Computed values

[DFT (PBEsol)] CuAg2Co (space group Pmm2, no. 25), under biaxial strain of -3% in the (001) plane: longest Co bond length in the first coordination shell = 2.901 angstrom, ε⊥ (normal to the (001) plane) = 4.125 %
[SevenNet-0 (machine-learned potential)] AgAsO2 (space group C2/m) (remark: without LO-TO splitting): ω_max(Γ) = 754 cm⁻¹